DFT results

trigonal Ti₃AlP₄ (space group P3̄m1) by r2SCAN+rVV10 => crystallographic density Dx 3.89 g cm⁻³, cohesion energy 5.16 eV atom⁻¹, total density of states (TDOS) at EF 0.477 per eV per atom
NiGeO3 (space group R-3) by r2SCAN+U => crystallographic density Dx 6.18 g cm⁻³
orthorhombic WBi (space group Cmce) by r2SCAN+rVV10 => crystallographic density Dx 13.37 g cm⁻³, decomposition energy (negative if stable) 78 meV/atom, cohesion energy 5.39 eV atom⁻¹, total density of states (TDOS) at EF 0.31 per eV per atom
orthorhombic TiCoZnSb₂ (space group Aem2) by r2SCAN+rVV10 => crystallographic density Dx 6.93 g cm⁻³, decomposition energy (negative if stable) 57 meV/atom, cohesion energy 3.80 eV atom⁻¹, total density of states (TDOS) at EF 0.17 per eV per atom
orthorhombic SrCuScTe₃ (space group Cmcm) by r2SCAN+rVV10 => crystallographic density Dx 5.83 g cm⁻³, decomposition energy (negative if stable) -7 meV/atom, cohesion energy 4.27 eV atom⁻¹
HfSnSe3 (space group R-3) by rev-vdW-DF2 => crystallographic density Dx 6.44 g cm⁻³, decomposition energy (negative if stable) 98 meV/atom
monoclinic Ti₄Te₅ (space group C2/c) by r2SCAN+rVV10 => crystallographic density Dx 6.43 g cm⁻³, decomposition energy (negative if stable) 15 meV/atom, cohesion energy 4.43 eV atom⁻¹, total density of states (TDOS) at EF 0.25 per eV per atom
Sr2YCoO5 (space group P1) by r2SCAN+U => crystallographic density Dx 5.65 g cm⁻³, decomposition energy (negative if stable) 26 meV/atom
tetragonal CaV₄CoInSi (space group P4/mbm) by r2SCAN => crystallographic density Dx 5.43 g cm⁻³, decomposition energy (negative if stable) 656 meV/atom, cohesion energy 3.85 eV atom⁻¹, total density of states (TDOS) at EF 0.72 per eV per atom
triclinic YBiCoO₆ (space group P1̄) by r2SCAN+U+rVV10 => crystallographic density Dx 6.71 g cm⁻³, decomposition energy (negative if stable) 133 meV/atom
tetragonal Y₂TiAl (space group P4/nmm) by r2SCAN => crystallographic density Dx 4.06 g cm⁻³, decomposition energy (negative if stable) 104 meV/atom, cohesion energy 4.29 eV atom⁻¹, total density of states (TDOS) at EF 0.88 per eV per atom
tetragonal Fe₃Ni₂Cu₃ (space group P4/mmm) by r2SCAN => crystallographic density Dx 8.66 g cm⁻³, decomposition energy (negative if stable) 38 meV/atom, cohesion energy 4.39 eV atom⁻¹, total density of states (TDOS) at EF 0.54 per eV per atom
monoclinic Y₂PtO₅ (space group Cc) by r2SCAN => crystallographic density Dx 7.23 g cm⁻³, decomposition energy (negative if stable) 198 meV/atom, cohesion energy 6.07 eV atom⁻¹
RbBC7 (space group Ama2) by r2SCAN+rVV10 => crystallographic density Dx 2.43 g cm⁻³, decomposition energy (negative if stable) -51 meV/atom, cohesion energy 6.91 eV atom⁻¹
CuMn3O4 (space group Cmmm) by r2SCAN+U => crystallographic density Dx 5.70 g cm⁻³, decomposition energy (negative if stable) 142 meV/atom, total density of states (TDOS) at EF 0.02 per eV per atom
rhombohedral Sc₃RhO₆ (space group R3) by r2SCAN+rVV10 => crystallographic density Dx 4.90 g cm⁻³, decomposition energy (negative if stable) 54 meV/atom, cohesion energy 6.66 eV atom⁻¹